Calculated properties

U2Ru3P (R-3m) by DFT (r2SCAN) -> magnetic moment 0.35 μB per atom
Tl3NbO4 (P63) by r2SCANh -> magnetic moment 0.00 μB per atom
SrZrF6 (Cmme) by r2SCAN+rVV10 -> magnetic moment 0.00 μB per atom
In4SnSe8 (R3m) by HSEsol -> magnetic moment 0.00 μB per atom
K2N2Cl (C2/m) by vdW-DF3-opt2 (remark: the magnetic order is undecided) -> magnetic moment 0.09 μB per atom
B20 RuSi by r2SCAN+rVV10 -> magnetic moment 0.00 μB per atom
SmThN2 (R-3m) by DFT (PBEsol) (remark: 4f moments left out) -> magnetic moment 0.00 μB per atom
TmCuO2 (R-3m) by DFT (r2SCAN) (remark: 4f moments left out) -> magnetic moment 0.00 μB per atom